DFT results

- CoIrSi2 (P21): PBEsol ρ_calc 10.63 g/cm^3, mean nearest-neighbour (NN) spacing 2.356 Å, unit-cell edge length a 4.562 Å, lattice parameter b 4.595 Å, lattice parameter c 4.579 Å, conventional-cell β 90.06 degrees
- Pb2ScSbO6 (Imm2), -2.4% (100) biaxial strain: PET-MAD-S 1.6 (machine-learned potential) atomic volume 13.2 Å³/atom
- CdMoTa2 (Fm-3m): PBE density of states at the Fermi level 0.260 states/eV per atom, mean magnitude of the group velocity on the Fermi surface 2.384 10⁵ m/s
- FeLiS2 (C2/m), +1.5% (001) biaxial strain: PET-OMat-S (machine-learned potential) energy difference ΔE with respect to the unstrained lattice 4.102 meV per atom, half-trace of the in-plane stress tensor (compression negative) 2.953 GPa